Simulation summary

In3Ga3Se5Te (space group #156), neutral indium-on-gallium antisite (In(Ga)) (site 1 of 3), pure-element reservoirs, 48-atom supercell / PET-OMAD-S+D3(BJ) (machine-learned potential) / formation energy: 0.27 eV
Zn2VO4 (zinc vanadium oxide) (space group #12), (1 0 0) slab, film thickness 15.2 Å / PBEsol / magnetic moment: 0.14 μB/atom
LiFeHf2O6 (lithium iron hafnium oxide) (space group #146) / PBEsol / volume: 11.3 Å³/atom
InAlSe2 (space group C2/c) / HSE06 / computed band gap: 0.96 eV
IrPt7 intermetallic (space group #225), neutral platinum-on-iridium antisite (Pt(Ir)), 32-site supercell / r2SCAN / density of states within about 0.4 eV of the Fermi level: 1.435 states/eV per atom
Te3Se8IO3 (space group #1), pair in the middle configuration / PBEsol / shortest distance between the two I atoms: 5.257 Å
WSTe, neutral tellurium-on-tungsten antisite (Te(W)) (12-fold site) in a sheet, 36-site supercell / HSE06 / ionization potential: 5.01 eV
Y3AlC (space group Pm-3m), Hg substituting for Al, 1 in 8 / r2SCAN / lattice constant a: 4.889 Å / mean distance from the doped site to its 12 nearest neighbours: 3.457 Å / change in volume per atom: 0.088 %
Nb2CSe2, N substituting for C in a sheet, 1 in 9 / r2SCAN+SOC / density of states within about 0.4 eV of the Fermi level: 0.237 states/eV per atom
Zr3CuAl3Si2 (space group P31m), Pb substituting for Al, 1 in 9 / r2SCAN / substitution energy: 2.36 eV
La2ScAlO6 (lanthanum scandium aluminum oxide) (space group #146), neutral aluminum-on-lanthanum antisite (Al(La)) (site 2 of 2), 30-site supercell / evGW0@PBEsol / computed widest gap near the Fermi level: 6.241 eV / computed gap between filled and empty levels: 6.241 eV
Zr2TiO6 (space group P42/mnm), (100) surface, 4.8 Å film / r2SCAN / ionization potential: 8.02 eV
cubic pyrochlore calcium pyrotantalate, phosphorus-on-oxygen substitution (P(O)) (next to 2 Ta), 1 in every 28 substituted / r2SCAN (remark: doubtful) / computed widest gap near the Fermi level: 0.945 eV
RuNi2Al3 intermetallic (space group #123) / PET-OMat-S (machine-learned potential) / volume: 12.6 Å³/atom
Pd4Au (space group Immm), (001) surface, 6.9 Å film / PBEsol / work function: 4.93 eV
BaIrPtGa2 intermetallic (space group #129), (1 0 0) slab, film thickness 8.7 Å / PET-OMat-S (machine-learned potential) / surface energy: 0.87 J/m2